When a 2D slab of monoclinic PtSe4Sn (space group C2/m, #12) (1 layer) is calculated with r²SCAN+D3(BJ)-ATM, the electron affinity is 4.70 eV.
When aluminum on the gallium site (AlGa) (site 3 of 6) in monoclinic AsGa6P5 (space group Pm, #6) (1 in 12) is calculated with DFT-PBE, the lattice constant a is 6.793 Å, the lattice constant b is 3.921 Å, the lattice constant c is 9.597 Å, the mean distance from the doped site to its 4 nearest neighbours is 2.405 Å and the change in volume per atom is 0.032 %.
When the (110) surface of Au (space group Fm-3m) (5.7 Å film) is calculated with DFT (LDA), the surface energy is 1.40 J/m2. Measurements on Au (Fm-3m) find a mean surface energy of 1.41 J/m² (at melting point, in vacuum, zero creep).
When a (110)-oriented cubic AlAuLaMg surface (space group F-43m, #216) (12.7 Å film) is calculated with DFT-PBE, the density of states within about 0.2 eV of the Fermi level is 0.583 states/eV per atom.